Crystal	Symmetry	System	Functional	Result
Ti2Pd3	Cmcm	(010) surface, 4.7 Å film	PBEsol	mean nearest-neighbor separation 2.533 Å; extent of the slab's atomic coordinates along the surface normal 2.231 Å; closest atom–atom distance 2.521 Å
Hf6MoAl	I4/mmm	(100) surface, 11.3 Å film	PBEsol	computed bandgap energy 0.00 eV
Zr6CrN7	R-3m	neutral Cr(Zr) (site 3 of 3), supercell size: 42 atoms	r2SCAN	electronic DOS in a window of about ±0.4 eV centered on the Fermi energy 0.309 states/eV per atom; spin polarization near E_F 0.27 %; maximum spin magnetic moment on a single atom 2.503 μB
Sr2MgBi2	Cmc21	(110) face, 4.7 Å slab	HISS	computed bandgap energy 1.53 eV
Rh3Si	I4/mcm	(101) surface, 8.6 Å film	r2SCAN+SOC	work function Φ 4.87 eV
Ga2Al3As3Sb2	Imm2	(100) face, 6.2 Å slab	HSE06	ionisation energy 5.17 eV
Rb2MgHF3	Immm	-	PBEsol	volume per atom 16.2 A^3/atom
HfTi2O	-	slab cut parallel to the (100) plane, thickness: approx. 9 Å, indexing: ordered cell, substitution: Mo for outermost Ti	HSE06	computed bandgap energy 0.00 eV